BeP2 (space group P41212, tetragonal), p-type carriers by r2SCAN + SOC -> absolute Seebeck coefficient S(T = 900 K) at doping level N = 1e+18 cm⁻³ 705 uV/K, absolute Seebeck coefficient S(T = 900 K) at doping level N = 1e+19 cm⁻³ 508 uV/K, absolute Seebeck coefficient S(T = 900 K) at doping level N = 1e+20 cm⁻³ 314 uV/K, absolute Seebeck coefficient S(T = 900 K) at doping level N = 1e+21 cm⁻³ 149 uV/K
layered Li2Ti3O7, p-type carriers by HSE06 + SOC (remark: The holes are so heavy that they may hop rather than move in bands, which the calculation assumes) -> absolute Seebeck coefficient S(T = 900 K) at doping level N = 1e+18 cm⁻³ 864 uV/K, absolute Seebeck coefficient S(T = 900 K) at doping level N = 1e+19 cm⁻³ 666 uV/K, absolute Seebeck coefficient S(T = 900 K) at doping level N = 1e+20 cm⁻³ 467 uV/K, absolute Seebeck coefficient S(T = 900 K) at doping level N = 1e+21 cm⁻³ 270 uV/K
InSbSe3 (space group Cmc21), electrons by r2SCAN + SOC (remark: The undoped crystal's own electrons and holes change the coefficient by 10 μV/K or more up to 10¹⁸ per cm³ at 600 K and up to 10¹⁹ at 900 K, and the second set's often at heavier doping and lower temperature too. Those values hang on the gap, and on giving electrons and holes the same relaxation time. r2SCAN usually makes a gap too narrow. HSE06 gives these bands a gap of 0.58 eV) -> absolute Seebeck coefficient S(T = 900 K) at doping level N = 1e+18 cm⁻³ -73 uV/K, absolute Seebeck coefficient S(T = 900 K) at doping level N = 1e+19 cm⁻³ -244 uV/K, absolute Seebeck coefficient S(T = 900 K) at doping level N = 1e+20 cm⁻³ -194 uV/K, absolute Seebeck coefficient S(T = 900 K) at doping level N = 1e+21 cm⁻³ -107 uV/K
NASICON-type BaTi4(PO4)6, free carriers (electrons) by HSE06 + SOC (remark: The electrons are so heavy that they may hop rather than move in bands, which the calculation assumes) -> absolute Seebeck coefficient S(T = 900 K) at doping level N = 1e+18 cm⁻³ -876 uV/K, absolute Seebeck coefficient S(T = 900 K) at doping level N = 1e+19 cm⁻³ -677 uV/K, absolute Seebeck coefficient S(T = 900 K) at doping level N = 1e+20 cm⁻³ -479 uV/K, absolute Seebeck coefficient S(T = 900 K) at doping level N = 1e+21 cm⁻³ -281 uV/K